Compound & Space group & Case & Theory & Result \\
\hline
W8NbMo & P-1 & -1.5% biaxial strain in the (001) plane & r2SCAN & longest distance from Nb to its first shell of neighbours 2.777 Å; strain normal to the (001) plane 1.309 % \\
TaNb$_{5}$As$_{2}$P$_{4}$ & Imm2, orthorhombic & - & r2SCAN & longest distance from Nb to its first shell of neighbours 2.620 Å \\
Mg$_{4}$TaNbN$_{6}$ & Cm, monoclinic & at p = 7.5 GPa & r2SCAN & longest distance from Nb to its first shell of neighbours 2.148 Å; change in volume -11.06 % \\
Zr2TaNbGe2 & Immm & +3% biaxial strain in the (001) plane & r2SCAN & longest distance from Nb to its first shell of neighbours 2.818 Å; strain normal to the (001) plane -1.597 % \\
NbMoSi$_{4}$ & C2/m, monoclinic & at p = 6 GPa & r2SCAN & longest distance from Nb to its first shell of neighbours 2.648 Å; change in volume -2.838 % \\